First-principles data

Crystal & Symmetry & Case & Method & Remark & Isotropic ¹³C hyperfine coupling a [MHz] & Axial ¹³C hyperfine coupling b (A∥ = a + 2b) [MHz] \\
\hline
4H-SiC & P63mc & C on Si's site next to a vacancy of Si, 4H polytype, charge -2, spin 1, on the hexagonal site of Si and the quasi-cubic site of Si, about C1 symmetry, nucleus: C with 3 Si at 1.82 to 1.83 Å, 3.42 Å from the atom with the most spin & r2SCAN on HSE06 geometries & in a test radical the isotropic part was over 25% off the all-electron value & 71.5 & 25.3 \\